Simulation summary

| compound | symmetry | case | theory | remark | result |
|---|---|---|---|---|---|
| La2MnZnN | P4/mmm | - | PBEsol+SOC | - | D(E) averaged from about 0.4 eV below to about 0.4 eV above E_F 0.744 states/eV per atom; largest local spin magnetic moment μ_spin 2.846 μB; largest absolute orbital contribution to an atom's magnetic moment 0.002 μB |
| ordered TaReS3.5Se0.5 | P3m1, #156 | - | rVV10 | without LO-TO splitting | top zone-centre optical mode 381 cm⁻¹ |
| beryllium copper gallium sulfide BeCuGaS3 | Cm, #8 | - | LDA | - | computed E_gap 1.08 eV |
| rubidium lithium indium fluoride Rb2LiInF6 | Fm-3m, #225 | - | GGA-PBEsol | - | average volume per atom 14.7 A^3/atom |
| wurtzite-derived Mg2SbN3 | - | ε_[001] = -1.6%, uniaxial | GGA-PBEsol | - | computed smallest direct gap 1.374 eV |
| Au2Al2Se3Te | C2 | at 6 GPa | r²SCAN | - | computed E_gap 1.50 eV |
| TaIr2Cu intermetallic | P4/mmm, #123 | - | SevenNet-l3i5 (machine-learned potential) | without LO-TO splitting | top zone-centre optical mode 173 cm⁻¹ |
| scandium tantalum oxide ScTaO4 | P21/c, #14 | - | MGGAC | - | reciprocal of the direction-averaged inverse hole effective mass 2.489 m_0 |